Simulation summary

With GGA-PBEsol, we obtain for Ba substituting for K in Cs5KBi2 [P-6m2] (1 in 4) an electronic DOS in a window of about ±0.4 eV centered on the Fermi energy of 0.233 states/eV per atom.

With r2SCAN meta-GGA, we obtain for Pd2Ag7 [P-31m] (remark: doubtful) an electronic DOS in a window of about ±0.4 eV centered on the Fermi energy of 0.337 states/eV per atom.

With SCAN+rVV10, we obtain for a neutral $\mathrm{Fe_{i}}$ center in Fe$_9$O$_{10}$ [No. 2] (38-atom simulation cell) (remark: not the ground state) an electronic DOS in a window of about ±0.4 eV centered on the Fermi energy of 0.359 states/eV per atom, a DOS spin polarization near E$_F$ of -99.95 %, a net spin magnetic moment per cell of 78 μB and a largest on-site spin moment of 3.763 μB.

Calculations on Nb$_2$Pd$_4$TlGa [No. 47] with GGA-PBEsol yield an electronic DOS in a window of about ±0.4 eV centered on the Fermi energy of 0.669 states/eV per atom.

Calculations on Ta$_5$W$_4$Pd [No. 123] with r2SCAN meta-GGA yield an electronic DOS in a window of about ±0.4 eV centered on the Fermi energy of 0.730 states/eV per atom.

With r2SCAN meta-GGA, we obtain for a $\mathrm{Pd_{Pt}}$ center (site 3 of 3) in Co$_3$Pt$_5$ [No. 123] (10% Pd-doped) an electronic DOS in a window of about ±0.4 eV centered on the Fermi energy of 0.783 states/eV per atom, a DOS spin polarization near E$_F$ of -54.08 %, a net spin magnetic moment per cell of 16.12 μB and a largest on-site spin moment of 2.246 μB.

With optB86b-vdW, we obtain for CaCo2SiGe [I4mm] an electronic DOS in a window of about ±0.4 eV centered on the Fermi energy of 0.532 states/eV per atom.

With r2SCAN meta-GGA, we obtain for ordered Hf$_{1.5}$Zr$_{6.5}$WP$_9$ [No. 5] (near pair) an electronic DOS in a window of about ±0.4 eV centered on the Fermi energy of 0.492 states/eV per atom.